Simulation summary

| crystal | symmetry | method | surface formation energy calculated within the random-phase approximation (RPA) [J m⁻²] |
|---|---|---|---|
| Zr$_2$Ag | I4/mmm | RPA on RPBE's orbitals, for r2SCAN+rVV10's lowest face | 1.59 |
| TaMoN | P4/nmm | RPA on RPBE's orbitals, for r2SCAN+rVV10's lowest face | 1.78 |
| TbNi2Ge2 | I4/mmm | RPA on RPBE's orbitals, for r2SCAN's lowest face | 1.43 |
| ZnBeGe$_2$N$_4$ | I$\bar{4}$ | RPA on RPBE's orbitals, for r2SCAN's lowest face | 2.24 |
| delafossite AgAlO2 | R-3m | RPA on RPBE's orbitals, for r2SCAN+rVV10's lowest face | 1.01 |
| half-Heusler HfCoBi | F$\bar{4}$3m | RPA on RPBE's orbitals, for r2SCAN's lowest face | 1.68 |
| Pd3Al | Pm-3m | RPA on RPBE's orbitals, for r2SCAN's lowest face | 1.75 |
| Pr$_3$Sn | Pm$\bar{3}$m | RPA on RPBE's orbitals, for r2SCAN's lowest face | 1.25 |